DFT results

When a surface W atom (bonded to 10 W, and to N of the adsorbate; 0.1 Å above the adsorbate-free surface's top heavy atom; one of 2 alike) beside intact adsorbed N2 on bare W(110) (coverage 0.88 per nm²) is calculated with r2SCAN on r2SCAN+rVV10 geometries, the ground-state partial charge on W from Bader analysis is 0.33 e and the Q_Bader of W (final state, incl. core-hole charge) is -0.24 e.